{"compound": "Nd₃InC", "space_group": "#221", "method": "r2SCAN+rVV10", "plasma frequency anisotropy ω_p,mid/ω_p,max along the principal axes": 1, "total solar absorptance of a smooth, flat surface [%]": 51, "visible light transmittance of a film 200 nm thick [%]": 0.00, "quasi-static Q_LSPR (−ε_1/ε_2) at 555 nm": 0.00, "power reflection coefficient at 555 nm [%]": 49, "difference in %R between polarizations (λ = 555 nm) [points]": 0}
{"compound": "SrV₄O₁₀", "space_group": "#2", "method": "DFT-HSE06", "computed band gap [eV]": 2.1}
{"compound": "ScNi", "space_group": "#221", "method": "Meep, on r2SCAN", "ER of the wire-grid polarizer (WGP) at 365 nm [dB]": 29.9, "transmission of the wire grid at 365 nm [%]": 65}
{"compound": "Cd₂ZnSe₃", "space_group": "#44", "method": "strained cells' stresses (r2SCAN+rVV10)", "longitudinal modulus used as AMSET input [GPa]": 82}
{"compound": "Pr₃Mg₇In₄", "space_group": "#12", "system": "(100) face", "method": "r2SCAN+rVV10", "γ_surf [J/m²]": 1.1}
{"compound": "Lu₂HgO₄", "space_group": "#12", "system": "(100) face", "method": "DFT-r2SCAN", "ionization energy [eV]": 6.4}
{"compound": "Li3MgGa2", "space_group": "P63/mmc", "method": "DFT-r2SCAN", "volume per atom [Å3/atom]": 17}
{"compound": "Ti₃Ta₂C₄", "space_group": "#12", "system": "(31-2) face", "method": "DFT-r2SCAN", "γ_surf [J/m²]": 2.1}
{"compound": "olivine-type CaYGaO₄", "space_group": "#62", "method": "DFT-r2SCAN", "formation energy per atom [eV/atom]": -3.1}
{"compound": "Sc₃ZnC", "space_group": "#221", "system": "(110) face", "method": "DFT-r2SCAN", "γ_surf [J/m²]": 1.5}
{"compound": "Ti₄TaC₄", "space_group": "#87", "method": "r2SCAN+rVV10", "width of the hyperbolic energy window [eV]": 0.00, "chroma √(a*² + b*²)": 8, "perceptual lightness L*": 77, "a* value": 2, "CIELAB b*": 8, "lowest principal plasma energy [eV]": 3.28}
{"compound": "Li3ZnNb4O12", "space_group": "P1", "method": "DFT-r2SCAN", "computed band gap [eV]": 0.0}
{"compound": "In₄(P₂S₆)₃", "space_group": "#14", "method": "strained cells' levels (r2SCAN, without spin-orbit coupling)", "hole deformation potential Ξ_h [eV]": 0.8}
{"compound": "aluminum monoselenide", "space_group": "#194", "method": "DFT-r2SCAN", "crystallographic density D_x [g/cm³]": 3.38, "E_compound − E_competing phases [meV/atom]": 3, "energy of cohesion [eV/atom]": 3.91}
{"compound": "Ba₂NiUO₆", "space_group": "#225", "system": "(110) face", "method": "r2SCAN+U", "ionization energy [eV]": 5.4}
{"compound": "Ga₄GeSb₂Se", "space_group": "#121", "method": "AMSET without the carriers' screening of phonons (r2SCAN's bands fitted to HSE06's, with spin-orbit coupling)", "relative contribution of polar optical phonons to hole scattering in the pure crystal at 600 K [%]": 85, "AMSET p-type PF_best/PF_worst at 600 K and the optimal doping for the best axis": 1.1, "p-type PF_max (AMSET, best axis, 600 K) [μW/(cm K²)]": 35.0, "AMSET electrical conductivity at 600 K for a hole concentration of 10¹⁹ cm⁻³ [S/cm]": 153, "AMSET-calculated mobility at 600 K for a hole concentration of 10¹⁹ cm⁻³ [cm²/(V s)]": 96}
{"compound": "Ba₂BiNbO₆", "space_group": "#148", "method": "DFT-r2SCAN", "electronic part of the relative permittivity at the r²SCAN level": 5.47}
{"compound": "gallium(III) telluride", "space_group": "#9", "method": "Boltzmann equation in r2SCAN", "relative coherence contribution to the lattice thermal conductivity at room temperature (BTE, r2SCAN) [%]": 1.81, "κ_L,max/κ_L,min (r2SCAN, 300 K)": 1.43, "r2SCAN phonon thermal conductivity κ_ph in the direction of poorest heat conduction at room temperature [W m-1 K-1]": 2.67, "mean phonon Γ/ω (r2SCAN, 300 K) [%]": 1.1, "isotropic average of the lattice thermal conductivity tensor at room temperature (Boltzmann transport, r2SCAN meta-GGA) [W m-1 K-1]": 3.26, "expt.": "Ga2Te3 (sphalerite, F-43m): thermal conductivity 1.4 W/(m K) (approximate)"}
{"compound": "LaNiZn11", "space_group": "C2/m", "method": "DFT-r2SCAN", "volume per atom [Å3/atom]": 15}
{"compound": "Pd₄InGe", "space_group": "#26", "method": "DFT-r2SCAN", "volume per atom [Å3/atom]": 16}
{"compound": "RbK₂Au₃P₂", "space_group": "#166", "method": "strained cells' stresses (r2SCAN+rVV10)", "longitudinal modulus used as AMSET input [GPa]": 46}
{"compound": "stannite CuZn₂InS₄", "method": "the Bethe-Salpeter equation for an X-ray absorption spectrum (on r2SCAN's bands)", "BSE absorption cross-section at the first S K-edge peak [Mb]": 0.23}
{"compound": "Co4GaGe3", "space_group": "R3", "method": "DFT-r2SCAN", "mean interband contribution to Im ε between 800 and 2500 nm": 16.6, "average C_abs/V of a small sphere in water (λ = 700–1350 nm) [μm² per μm³]": 2.57, "average C_abs/V of a small sphere in water (λ = 400–700 nm) [μm² per μm³]": 12.2}
{"compound": "Sc₃Co₂In₄", "space_group": "#174", "system": "(11-20) face", "method": "DFT-r2SCAN", "γ_surf [J/m²]": 1.3}
{"compound": "Pa₂Co₆B", "space_group": "#225", "method": "DFT-r2SCAN", "computed band gap [eV]": 0.0}
{"compound": "Cu3InTe4", "space_group": "P-4m2", "method": "Boltzmann equation in r2SCAN", "relative coherence contribution to the lattice thermal conductivity at room temperature (BTE, r2SCAN) [%]": 0.88, "mean phonon Γ/ω (r2SCAN, 300 K) [%]": 1.5}
{"compound": "Zr5BSb3", "space_group": "P63/mcm", "method": "DFT-r2SCAN", "magnetic moment [Bohr magnetons per atom]": 0.0}
{"compound": "calcium orthostannate", "space_group": "#55", "method": "DFT-r2SCAN", "remark": "without LO-TO splitting", "maximum zone-center phonon frequency (no LO-TO splitting) [cm⁻¹]": 623}
{"compound": "HfSi2O6", "space_group": "C2/c", "method": "DFT-r2SCAN", "electronic part of the relative permittivity at the r²SCAN level": 2.93}
{"compound": "AuInO2", "space_group": "P63/mmc", "method": "DFT-r2SCAN", "volume per atom [Å3/atom]": 15}
{"compound": "Bi₂O₂BrCl", "space_group": "#99", "method": "DFT-r2SCAN", "electronic part of the relative permittivity at the r²SCAN level": 5.75}
{"compound": "Pd₂AgAu", "space_group": "#160", "method": "r2SCAN, from the Fermi surface", "average unscreened plasma frequency [eV]": 5.47}